1. InAsSe3 in Pmn2_1, #31, orbitals: As In Se: r²SCAN+rVV10 share of Se p at the bottom of a free layer's empty states 34 %